Simulation summary

crystal  symmetry  system  functional  result  observed
MgHgS2  No. 115  -  MACE-MPA-0 (machine-learned potential)  shear modulus (Hill average) 17.23 GPa; Young's modulus (Hill average) 46.52 GPa; elastic constant C11 83.12 GPa; elastic constant C12 26.49 GPa; elastic constant C13 45.08 GPa; elastic constant C33 64.52 GPa  -
Ti2W2CN  No. 119  -  PET-OMat-S (machine-learned potential)  shear modulus (Hill average) 79.77 GPa; Young's modulus (Hill average) 211.7 GPa; elastic constant C11 415.7 GPa; elastic constant C12 147.9 GPa; elastic constant C13 136.2 GPa; elastic constant C33 234.8 GPa  -
2H-SiGe  -  -  PET-MAD-S 1.6 (machine-learned potential)  shear modulus (Hill average) 49.00 GPa; Young's modulus (Hill average) 122.1 GPa; energy relative to the P3m1 structure 18.43 meV/atom; Poisson's ratio (Hill average) 0.246; Vickers hardness (empirical estimate) 7.399 GPa; longitudinal speed of sound in a polycrystal 6.104 km/s  -
Ti5SnP6  No. 12  -  SevenNet-0 (machine-learned potential)  shear modulus (Hill average) 46.98 GPa; Young's modulus (Hill average) 121.8 GPa  -
Ni7Al2Sn2  P-6m2  -  PET-OMat-S (machine-learned potential)  shear modulus (Hill average) 41.23 GPa; Young's modulus (Hill average) 112.9 GPa; elastic constant C11 237.8 GPa; elastic constant C12 142.4 GPa; elastic constant C13 70.24 GPa; elastic constant C33 261.0 GPa  -
RbSn2AsBr2  No. 187  -  DFT (PBEsol)  shear modulus (Hill average) 12.65 GPa; Young's modulus (Hill average) 33.42 GPa; elastic constant C11 38.80 GPa; elastic constant C12 23.03 GPa; elastic constant C13 25.53 GPa; elastic constant C33 62.24 GPa  -
Ba2ScTaO6  No. 123  -  DFT (PBE)  shear modulus (Hill average) 92.51 GPa; Young's modulus (Hill average) 228.6 GPa; elastic constant C11 299.2 GPa; elastic constant C12 83.70 GPa; elastic constant C13 75.80 GPa  -
In3PAs2  No. 119  -  r2SCAN+rVV10  shear modulus (Hill average) 30.36 GPa; Young's modulus (Hill average) 78.52 GPa; elastic constant C11 111.2 GPa; elastic constant C12 28.47 GPa; elastic constant C13 50.17 GPa  -
Cd2Hg2S3Se  No. 8  -  SevenNet-l3i5 (machine-learned potential)  shear modulus (Hill average) 14.33 GPa; Young's modulus (Hill average) 39.26 GPa; Poisson's ratio (Hill average) 0.369; longitudinal speed of sound in a polycrystal 3.388 km/s; transverse speed of sound in a polycrystal 1.542 km/s; elastic Debye temperature 171.3 K  -
Sb  Pm-3m  -  SevenNet-l3i5 (machine-learned potential)  shear modulus (Hill average) 18.98 GPa; Young's modulus (Hill average) 50.87 GPa; elastic constant C11 107.4 GPa; elastic constant C12 25.66 GPa; elastic constant C44 10.71 GPa; Poisson's ratio (Hill average) 0.340  Sb (A7, R-3m): shear modulus 20.7 GPa; Sb (R-3m): Young's modulus 75.8 GPa, Poisson's ratio 0.33 (293 K)
fluorite-type CoSi2  No. 225  -  MACE-MPA-0 (machine-learned potential)  shear modulus (Hill average) 72.92 GPa; Young's modulus (Hill average) 194.3 GPa; elastic constant C11 240.9 GPa; elastic constant C12 169.9 GPa; elastic constant C44 117.6 GPa  Young's modulus 160 GPa, C11 225 GPa (single crystal, 298 K, ultrasonic), C12 138 GPa (single crystal, 298 K, ultrasonic), C44 84 GPa (single crystal, 298 K, ultrasonic)
In3P2Sb  No. 119  on the lattice of In3As2Sb  MACE-MPA-0 (machine-learned potential)  shear modulus (Hill average) 21.34 GPa; Young's modulus (Hill average) 54.19 GPa; elastic constant C11 72.33 GPa; elastic constant C12 17.15 GPa; elastic constant C13 29.26 GPa; elastic constant C33 57.34 GPa  -
WZ InP  -  -  DFT (PBE)  shear modulus (Hill average) 30.90 GPa; Young's modulus (Hill average) 79.07 GPa; energy relative to the zinc blende structure 5.93 meV/atom; Poisson's ratio (Hill average) 0.280; Vickers hardness (empirical estimate) 4.666 GPa  InP (F-43m): shear modulus 33 GPa, Poisson's ratio 0.36; InP (zincblende, F-43m): Young's modulus 93.8 GPa (isotropic polycrystal average), Knoop hardness 535 kgf/mm² (300 K)
Ti4VC5  No. 166  -  GFN1-xTB (tight binding)  shear modulus (Hill average) 132.2 GPa; Young's modulus (Hill average) 339.9 GPa; elastic constant C11 449.9 GPa; elastic constant C12 180.9 GPa; elastic constant C13 175.2 GPa; elastic constant C33 411.9 GPa  -
Li2FeNiO4  No. 119  -  SevenNet-0 (machine-learned potential)  shear modulus (Hill average) 43.45 GPa; Young's modulus (Hill average) 112.1 GPa; elastic constant C11 149.8 GPa; elastic constant C12 89.01 GPa; elastic constant C13 64.62 GPa; elastic constant C33 98.47 GPa  -
CsCl-type CsF  -  -  PBE+D3(BJ)  shear modulus (Hill average) 9.15 GPa; Young's modulus (Hill average) 24.70 GPa; elastic constant C11 73.36 GPa; elastic constant C12 4.32 GPa; elastic constant C44 2.04 GPa  CsF (NaCl structure, Fm-3m): shear modulus 9.61 GPa (polycrystal, 298 K, Voigt-Reuss-Hill average of single-crystal constants, from single-crystal elastic constants), Young's modulus 25.41 GPa (polycrystal, 298 K, Voigt-Reuss-Hill average of single-crystal constants, from single-crystal elastic constants)